Q: What does rev-vdW-DF2//r²SCAN+rVV10 give for the etch step *MoI + *I → MoI2(g) (the Mo is an adatom, and takes I from the terrace) on Mo(110) with 3.6 I per nm² on its terrace (1.12 nm² cell) (remark: not checked against measurements; other bonds change too; the open-shell product is less sure)?
A: The reaction energy (to the separated products) is 6.48 eV, the desorption energy of the gaseous product is 6.47 eV and the desorption energy of the gaseous product (from its lowest adsorbed form found) is 6.64 eV.

Task: estimate the r²SCAN+rVV10 result for a loss peak (mostly the O-H stretch of OH bonded to Si) in the infrared difference spectrum (after less before, reacting groups only, field normal to the surface, 20 cm-1 line width) of the step O-H* + Hf(OMe)4 → O-Hf(OMe)3* + MeOH on α-cristobalite SiO2(101) with 4.9 single silanols per nm² (1.6 nm² cell) (remark: not checked against measurements; the product may have lower forms).
Answer: infrared intensity lost (per cell, as that of one line of the same height) 12 km/mol

Task: estimate the RPBE on r²SCAN geometries result for amorphous Hf$_{41}$Si$_{11}$N$_{48}$ with one Hf atom replaced by W (averaged over sites) (remark: not checked against measurements; a learned potential made the glass; the electronic state varies in some hops; sites were chosen for an easy hop of the host's atom).
Answer: barrier to hop into a neighbouring Hf vacancy 1.53 eV and activation energy of the vacancy hop relative to Hf's own (barrier difference less binding) 0.16 eV

Q: What does harmonic transition-state theory on RPBE//rev-vdW-DF2 give for the dissociation step *Al(CH$_{2}$CHCH$_{2}$)(C$_{2}$H$_{5}$)$_{2}$ → *Al(CH$_{2}$CHCH$_{2}$)(C$_{2}$H$_{5}$) + *C$_{2}$H$_{5}$ on the (110) facet of IrAl terminated by both Al and Ir?
A: The log10 of the forward rate constant in s⁻¹ (200 °C) is 12.0, the log10 of the forward rate constant in s⁻¹ (300 °C) is 12.2, the log10 of the forward rate constant in s⁻¹ (400 °C) is 12.3, the log10 of the backward rate constant in s⁻¹ (300 °C, per site at unit coverages) is 6.8 and the log10 of the reaction probability per collision from the gas (300 °C) is 0.0.

Task: estimate the ωB97M-V//r²SCAN+rVV10 with a CCSD(T) cluster correction result for the reaction Si-H* + B2H6 → Si-B2H5* + H2 (ligand exchange on a hydrogen-ended surface) on Si(100)-(2×1)-H with singly H-terminated dimer atoms (in-plane supercell area 1.18 nm²) (remark: not checked against measurements).
Answer: adsorption energy before reaction (negative if bound) -0.26 eV

Task: estimate the r2SCAN meta-GGA result for monoclinic HfO$_{2}$, space group P21/c, doped with strontium (3.12% of cation sites) and containing 1.56% compensating oxygen vacancies (epitaxial constraint: polar phase (111), biaxial strain +2%, orientation of lowest energy for this phase, 1 SQS, Hf$_{31}$SrO$_{63}$) (remark: not checked against measurements).
Answer: energy relative to the polar Pca21 film -11.1 meV per formula unit

Q: What does B3LYP-D4/C-PCM give for the aqueous cleavage of the Si-N bond of Si(NH2)2F-NHSiH3 (a cluster model of silicon nitride) by acid hydrolysis with H3O⁺ (2 further explicit waters, etchant at 1 mol/L, associative path) (remark: this method missed its lab check; probably overstates the barrier, as another protonated group would leave first; another path, with a much lower barrier, may be taken instead; ωB97M-V's Si-N barriers are far below those from measured etch rates)?
A: The Gibbs energy rise at 25 °C (between the two points that set ωB97M-V's barrier) is 50.2 kJ/mol.

Task: estimate the r²SCAN with semicore states result for an O atom (bonded to 1 In and 2 Ga at 1.82 to 2.17 Å) in amorphous In-Ga-Zn-O (In:Ga:Zn = 1:3:2) (defect-free quenched configuration #5) (remark: such values missed their lab check; a learned potential made the glass).
Answer: quadrupole coupling C_Q of ¹⁷O 4.41 MHz